First-principles data

compound & symmetry & system & theory & remark & electron affinity (EA) [eV] \\
\hline
Bi₂SSeI₂ & Pm & two-dimensional crystal, 1 ML & TASK & doubtful & 3.8 \\
PtSn₂Se₆ & C2/m & two-dimensional crystal, 1 ML & rVV10 & - & 4.9 \\
MnPt3O8 & - & sheet & LDA+U & - & 6.1 \\
SiBiTe₃ & P3̄1m & two-dimensional crystal, 2L & PBEsol+D3 & - & 4.1 \\
AlCsCl₄(100) & Pnma & 17.5-Å-thick slab & LDA & - & 2.2 \\
Sn₄TiS₅Se₅ & - & two-dimensional crystal & HISS & - & 5.5 \\
TiSiO₄(100) & P4̄2₁m & 10.9-Å-thick slab & HSE06 & - & 5.2 \\
Ca₆S₅(010) & C2/m & 17.9-Å-thick slab & HSE06 & - & 2.1 \\
Na₂KP & - & (110)-oriented film, thickness ≈ 8 Å, indices referred to the ordered cell, Li substituted for the outermost Na & PBEsol & - & 2.9 \\
Ga₅P₄Sb(010) & Cm & 3.9-Å-thick slab & HSE06 & - & 3.4 \\
In4GaAs2Sb3 & I-4m2 & (100) surface, 8.9 Å film & PBEsol & - & 4.1 \\
Sn₂SrCs₂S₄(100) & C2/m & 7.9-Å-thick slab & HISS+SOC & - & 2.7 \\
CuYS₂(001) & P2₁2₁2₁ & 18.5-Å-thick slab & r²SCAN & - & 4.3 \\
Ba₂GeO₂Te₂(110) & P2₁/m & 9.3-Å-thick slab & HSE06 & - & 1.8 \\
VLaO₄(001) & I4₁/a & 5.9-Å-thick slab & HISS+SOC & - & 2.8 \\
CsLaTe2 & R3m & (11-20) surface, 7.0 Å film & HISS & - & 2.4 \\
MgCaSrP₂ & - & (110)-oriented film, slab thickness of about 8 Å, surface indexed in the ordered cell & HISS & - & 1.9 \\
Zn₃S₂Te(100) & Imm2 & 9.9-Å-thick slab & HSE06 & - & 3.2 \\
Sn₂BaO₃(001) & Imma & 5.1-Å-thick slab & optPBE-vdW & - & 3.2 \\
HgCdTe₂(112̄0) & P3m1 & 9.2-Å-thick slab & r²SCAN & - & 4.0 \\
rhombohedral BiBaO₃(101̄0) & R3̄ & 7.1-Å-thick slab & HSE06 & doubtful: this k-mesh is coarse for a metal & 3.7 \\
NiRb₃O₂(100) & P4₂/mnm & 9.3-Å-thick slab & HSE06 & doubtful & 1.2 \\
Rb₂Cs₂OAt₂(100) & I4/mmm & 5.7-Å-thick slab & r2SCAN+D4 & - & 1.3 \\
AlInSe₃ & - & neutral missing Se atom (VSe) (next to 1 Al) in a sheet, 45-atom simulation cell & PBEsol & doubtful & 4.7 \\
Ag2HgSiSe3Te & Cm & (010) surface, 4.2 Å film & HSE06 & - & 3.5 \\
Pb₂O₃(001) & P2₁/c & 3.6-Å-thick slab & r2SCAN+rVV10 & - & 4.4 \\
BeH₂(110) & I4̄2d & 13.9-Å-thick slab & HSE06 & - & 3.1 \\
K₂HSBr(010) & P2₁/m & 7.2-Å-thick slab & HSE06 & - & 1.5 \\
BiCuBa(112̄0) & P6̄m2 & 9.3-Å-thick slab & r²SCAN & - & 2.7 \\
HgCd₂SeTe₂(010) & Cm & 9.0-Å-thick slab & HSE06 & - & 3.9 \\
KRb₂OCl(100) & Cmcm & 4.1-Å-thick slab & HSE06 & - & 0.8 \\
Tl₃Na₂Br₅ & - & (100)-oriented film, slab thickness of about 13 Å, surface indexed in the ordered cell & r²SCAN & - & 3.0 \\